{"compound": "trigonal Sc2Ge2S5", "space_group": "P-3m1", "system": "two-dimensional structure, 1L", "method": "DFT (PBE)", "calculated Eg [eV]": 1.06}
{"compound": "tetragonal GaScN2", "space_group": "P4/mmm", "method": "MACE-MPA-0 (machine-learned potential)", "highest Γ-point phonon frequency of the simulation cell [1/cm]": 564.3}